Calculations on Li6TeS2 (I4/mmm) with HSE yield a calculated electronic band gap of 3.1 eV.
With r²SCAN, we obtain for the He_i defect in copper(II) tantalate (P1) (remark: in a cell of 18 atoms) a binding energy for single-He insertion of -0.37 eV and a change in cell volume induced by one extra helium atom of 3.8 Å3.
With r²SCAN+D4, we obtain for Ge5As2Te8 (P-3m1) a Te vacancy formation energy E_vac at the surface of 1.05 eV.
With r²SCAN, we obtain for the Co2Cr3O12(01-12) surface (R-3) (on: cation) an adsorption energy of CO at a cation site of -1.31 eV, an adsorption energy of H2O at a cation site of -1.57 eV and a cation-site adsorption energy of CO relative to that of H2O of 0.26 eV.
Calculations on Ti3B27O9N25 (P1) with HSE yield a calculated electronic band gap of 1.9 eV.
With r²SCAN, we obtain for HfTa2N2Se2 (P-3m1) an E_f of -1.3 eV per atom.
Calculations on Cs3AsO (Cm) with r²SCAN yield a crystallographic density D_x of 4.52 g/cm³, a decomposition energy (negative if stable) of 26 meV per atom and an atomisation energy per atom of 2.53 eV per atom.
With r²SCAN+rVV10, we obtain for Cs2HfSe3 (C2/m) a crystallographic density D_x of 4.70 g/cm³ and an atomisation energy per atom of 4.26 eV per atom.
With r²SCAN+U, we obtain for wolframite-type manganese molybdate a calculated direct gap E_g^dir of 1.92 eV.
With r²SCAN+rVV10, we obtain for Mg2GeSe4 (I-4) a crystallographic density D_x of 4.02 g/cm³, a decomposition energy (negative if stable) of 68 meV per atom and an atomisation energy per atom of 3.57 eV per atom.
Calculations on BaSr3Be4F16 (Pm) with r²SCAN yield a crystallographic density D_x of 4.10 g/cm³, a decomposition energy (negative if stable) of 13 meV per atom and an atomisation energy per atom of 5.45 eV per atom.
With HSE, we obtain for AlCrV2O6 (Ibca) a calculated direct gap E_g^dir of 2.79 eV and a decomposition energy (negative if stable) of 33 meV per atom.